DFT results

Sn_3 on H-terminated Si(100)-(2×1), one H per dimer atom, not reacted with the substrate / r²SCAN+rVV10 (remark: this method missed its lab check; rests on an intact structure that is metastable against reacting with the surface; the heaped form may be barely stable, or a saddle) / energy of the heaped or upright form less the flat-lying form: -0.42 eV